Simulation summary

| Compound | Case | Theory | Remark | BE(Pt 4f7/2) relative to the Fermi edge with single-line experimental calibration [eV] | Pt 4f7/2 core-level shift with respect to the substrate line [eV] | Pt 4f7/2 core-level shift excluding final-state screening, relative to the same line of the substrate [eV] | Final-state relaxation term in BE(Pt 4f7/2) − BE(substrate Pt 4f7/2) [eV] |
|---|---|---|---|---|---|---|---|
| bare Pt(111) | surface Pt atom (bonded to 9 Pt, and to N of the adsorbate; level with the adsorbate-free surface's top heavy atom; one of 3 alike) beside the adsorbed product of the step N2H4 → NHNH2* + H* (N2H4 dissociates at a bond to H), coverage 0.94 per nm² | r²SCAN ΔSCF on r²SCAN+rVV10 geometries | the program warned about the relaxation's electronic state; the product may have lower forms | 71.37 | 0.31 | 0.14 | 0.17 |